Formula; Space group; Method; Enthalpy of mixing ΔH_mix with respect to pure Im-3m tantalum and Im-3m iron [meV atom⁻¹]; Hill-averaged Poisson ratio; Aggregate compressional wave velocity VP [km s⁻¹]; Polycrystalline transverse sound velocity [km s⁻¹]; Debye temperature derived from elastic moduli [K]
TaFe3; Fm-3m; DFT-PBEsol; -129.5; 0.328; 5.578; 2.820; 407.7